Calculations on the reaction [C5H14NSi]* + MoO2Cl2 → Cl* + [C5H14NSi]MoO2Cl* at a full inhibitor layer of (dimethylamino)trimethylsilane (bound by SiMe3(NMe2) → SiC5H14N* + ½ H2; 1.9 per nm²) on Ir(111) (clean surface) (1.59 nm² surface unit cell) with rev-vdW-DF2//r2SCAN+rVV10 (remark: not checked against measurements; an unconfirmed saddle) yield a ΔE‡ relative to the separated reactants of 0.34 eV and a surface reaction barrier starting from the adsorbed state of 0.94 eV. With optB88-vdW//r2SCAN+rVV10, we obtain for the reaction Mo(cht)(CO)3 → Mo(cht)(CO)2* + CO* (Mo(cht)(CO)3 = tricarbonyl(cycloheptatriene)molybdenum) at a full inhibitor layer of aniline (bound by aniline → C6H6N* + ½ H2; 2.7 per nm²) on W(110) (clean surface) (1.48 nm² surface unit cell) (remark: not checked against measurements; from a constrained structure, not a true saddle) a ΔE‡ relative to the separated reactants of -0.55 eV and a change in transition-state energy on inhibition, inhibited minus uninhibited, most favourable site on each surface of 4.27 eV.